Si2N2O in Cmc21, F on O's site next to a vacancy of N, in its lowest form at each charge | DD-r²SCAN (remark: not checked against measurements) | relaxation volume (charge state -1, electron reservoir at the VBM): -3.9 Å^3 | relaxation volume in charge state -1 with the Fermi level at the conduction band minimum: -14.0 Å^3
Cl on O's site in amorphous InGaZnO4, at an O site originally bonded to In at 2.06 Å, Zn at 2.16 Å, In at 2.21 Å, In at 2.24 Å | DD-PBE0 (remark: a learned potential made the glass; not checked against measurements; one site in one model; includes a lasting rearrangement of the glass) | energy of reaction of ½Cl<sub>2</sub> with the oxygen vacancy of charge 0 to give a filled site of charge +1 (Fermi level at the bottom of the conduction band, negative if energetically favourable): -0.97 eV | energy of reaction of ½Cl<sub>2</sub> with the oxygen vacancy of charge +2 to give a filled site of charge +1 (Fermi level at the bottom of the conduction band, negative if energetically favourable): -2.81 eV
non-crystalline SiO<sub>2</sub> with 4.1 surface OH groups per square nanometer, reaction OH* + APTES → C9H22NO3Si* + H2O (APTES = (3-aminopropyl)triethoxysilane), 1.45 nm² cell | HSE06-D3(BJ)//r²SCAN+rVV10 (remark: not checked against measurements; one patch of a glass that a learned potential made; the slab has a lower form) | reaction energy to the adsorbed products, relative to the separated reactants: -1.17 eV | reaction energy from the separated reactants to the separated products: -0.29 eV | by-product desorption energy: 0.88 eV
monoclinic HfO<sub>2</sub>, Co at an interstitial site (Co<sub>i</sub>), net spin 0 μB at charge -1 and 1 μB at charge -2 | DFT (r2SCAN) (remark: a lower electronic state was found; one charge is never the lowest (negative U); other motions may carry the capture; the carrier changes its orbital on the way; one vibration describes it poorly; one charge would lose its carrier to a band; the host also self-traps holes; from an extrapolated curve; such barriers missed their lab check, and real ones can be far lower) | Marcus hole-capture barrier, q = -2: 0.64 eV